DFT results

Calculations on Hᵢ–V_In in zinc blende indium phosphide (charge -1, spin 1/2, about Cs symmetry, nucleus: P with 3 In at 2.51 to 2.53 Å, 4.04 Å from the atom with the most spin, mean of 2 alike) with PBEsol on HSE06 geometries (remark: the isotropic part lacks core polarization; in a test radical the isotropic part was over 25% off the all-electron value) yield a ³¹P Fermi contact hyperfine constant of 60.8 MHz and an axial hyperfine parameter b of phosphorus-31 (with A∥ = a + 2b) of 11.4 MHz.
Calculations on S on P's site next to a vacancy of Ga in zinc-blende GaP (F-43m) (charge -1, spin 1/2, about Cs symmetry, nucleus: P with 4 Ga at 2.36 to 2.38 Å, 3.95 Å from the atom with the most spin, mean of 2 alike) with DD-PBE0 on HSE06 geometries (remark: the isotropic part lacks core polarization) yield a ³¹P Fermi contact hyperfine constant of 15.4 MHz and an axial hyperfine parameter b of phosphorus-31 (with A∥ = a + 2b) of 9.70 MHz.
Calculations on P_C–Mg_Si in 4H-silicon carbide (4H polytype, charge 0, spin 1/2, on the quasi-cubic site of C and the quasi-cubic site of Si, about Cs symmetry, nucleus: P with 3 Si at 2.13 to 2.15 Å and 1 Mg at 2.34 Å, part of the defect, 3.22 Å from the atom with the most spin) with r2SCAN on HSE06 geometries (remark: rough, as it's sensitive to the k-mesh; the isotropic part lacks core polarization) yield a ³¹P Fermi contact hyperfine constant of 44.9 MHz and an axial hyperfine parameter b of phosphorus-31 (with A∥ = a + 2b) of 12.0 MHz.